compound  space group  system  method  remark  result
VNbCSn  P-6m2  (11-20) surface, 7.9 Å film  SevenNet-l3i5 (machine-learned potential)  -  surface energy 1.73 J/m²
K2PbSSe  P21/m  (010) surface, 8.6 Å film  hybrid DFT (HSE06)  -  surface energy 0.15 J/m²
Ga2TiZr2(1 0 1)  P4/mbm  thickness t = 11.6 Å  HISS  -  work function 3.61 eV
UO2Br  Cmcm  freestanding sheet, number of layers: 1  rev-vdW-DF2+U  -  largest spin moment on one atom 1.078 μB
Cu4Pt2La3  C2/m  -  DFT-PBEsol  -  calculated band gap 0.00 eV
Ni3CuSr4Ge2Si2  Fmm2  -  MACE-MPA-0 (machine-learned potential)  -  volume 23.5 Å³ per atom
Ca2CdO3  P-3m1  N substituting for O (next to 3 Ca and 3 Cd), 1 in 12  DFT (r2SCAN)  doubtful: the run may have ended in a false, metastable or unconverged electronic or spin state  lattice constant a 3.399 Å; lattice constant c 8.217 Å; mean distance from the doped site to its 6 nearest neighbours 2.392 Å; change in volume per atom 0.701 %
VZr2S4Te2  -  Te-site P (next to 2 V and 1 Zr) in a sheet, 1 out of 6  DFT-PBEsol  -  density of states within about 0.4 eV of the Fermi level 0.424 states/eV per atom; spin polarisation near the Fermi level 41.99 %; net spin moment of the cell 2.639 μB; largest spin moment on one atom 0.837 μB